amorphous HfO2 with 6.7 F per nm², reaction F* + BuSH → SBu* + HF (BuSH = butanethiol), 1.19 nm² cell / r2SCAN+rVV10 (remark: one patch of a glass that a learned potential made; other bonds change too; the slab has a lower form) / length of the new S-Hf bond in the product: 2.74 Å